Co2Cu3 (R-3m) was studied in HSE06, where its net magnetic moment μ equals 0.8 μB/atom.
Within WC, CrAg3 (Pm-3m) is found to have a calculated band gap E_g of 0.0 eV.
Within HSE06, AgAlCd2Se4 (Cm) is found to have a calculated direct gap E_g,dir of 1.227 eV.
ordered Sr0.25Ca0.75O3 (C2) was studied in r2SCAN, where its volume per atom equals 13 Å³/atom.
SnSe2 (R-3m) was studied in rev-vdW-DF2, where its a equals 3.863 Å, its c-axis length equals 36.54 Å, its calculated density equals 5.836 g/cm³ and its mean nearest-neighbour (NN) spacing equals 2.748 Å. In experiments on SnSe2 (trigonal, P-3m1), the density is 6.01 g/cm³.
Ir3PtSi4Zr2 (P-4m2) (in the Zr2PtNi3Si4 lattice) was studied in PET-OMat-S (machine-learned potential), where its bulk modulus equals 330 GPa.
Within r2SCAN, AgCu4Pt3 (Pmm2) (uniaxial strain ∥ [010]: -2%) is found to have an a of 2.732 Å, a b-axis length of 7.385 Å, a c-axis length of 5.441 Å, a calculated density of 14.33 g/cm³, a mean nearest-neighbour (NN) spacing of 2.587 Å and a distance from copper to the closest atom in its first coordination shell of 2.567 Å.
Within HSE06, HfKS2 (R-3m) is found to have a calculated band gap E_g of 0.0 eV.
CrRu2ZnCd (Pmmn) was studied in r2SCAN (remark: doubtful: it includes the strain energy of another functional's geometry), where its formation energy from the elements equals 0.1 eV atom⁻¹.
Within TASK, Br6CoPt (C2/m) (antiferromagnetic order between adjacent (010) planes) is found to have a net magnetic moment μ of 0.0 μB/atom.
CoCuO7P2 (C2) (under 8 GPa) was studied in r²SCAN0, where its maximum spin magnetic moment on a single atom equals 2.765 Bohr magnetons.
Heusler Co2MnGa (Fm-3m) (+3.6% biaxial strain in the (001) plane) was studied in r2SCAN, where its DOS near E_F (about ±0.2 eV) equals 0.697 states/eV per atom, its ⟨v_F⟩ equals 2.208 10⁵ m/s, its spin polarization ratio near the Fermi energy equals 9.48 % and its maximum spin magnetic moment on a single atom equals 2.908 Bohr magnetons. In the lab, unstrained Co2MnGa (L21, Fm-3m) shows an ordered moment of 3 μB (for Mn).
Mo3Ta3W2 (Pmmm) (ε_biax = +1% in the (001) plane) was studied in PBEsol, where its R(589 nm) equals 52.67 %, its index of refraction at 589 nm equals 2.979, its extinction coefficient κ (λ = 589 nm) equals 3.057, its index of refraction at 193 nm equals 1.050 and its extinction coefficient κ (λ = 193 nm) equals 2.970.
Within PBEsol, Pb8S5SeTe2 (P2/m) (uniaxial strain ∥ [001]: +3%) is found to have a volume per atom of 28 Å³/atom.
Within HSE12, zinc tungstate (ZnWO4) (P2/c) is found to have a calculated band gap E_g of 4.9 eV.
Within AM05, fcc gold is found to have a DOS near E_F (about ±0.2 eV) of 0.291 states/eV per atom and a ⟨v_F⟩ of 13.23 10⁵ m/s.